We ran DFT (PBEsol) on a (112̄0)-oriented trigonal Mn₆CN₂ surface (P3̄1m) (d_slab = 7.1 Å) and found that its mean nearest-neighbor separation is 1.889 Å, its film thickness t from the outermost nuclear positions is 5.955 Å and its minimum interatomic distance is 1.869 Å.
When the neutral V(Co) defect in tetragonal intermetallic ScCo₄Al₈ (I4/mmm) (26 atoms per supercell) is calculated with DFT (r2SCAN), the mean outward NN displacement Δr around the defect is 0.010 Å and the maximum host-atom displacement Δr_max is 0.085 Å.
We ran PBEsol+DMFT on monoclinic cesium rubidium palladium selenide CsRb₃Pd₂Se₄ (Cm) and found that its largest local d moment surviving at long times in the paramagnet is 0.018 Bohr magnetons and its largest instantaneous d-shell moment m_inst is 0.770 Bohr magnetons.
When a (010)-oriented monoclinic strontium cobalt rhenium oxide Sr₂CoReO₆ surface (P2₁/c) (d_slab = 8.3 Å) is calculated with DFT (r2SCAN) (remark: not the ground state; doubtful), the γ_surf is 1.27 J/m².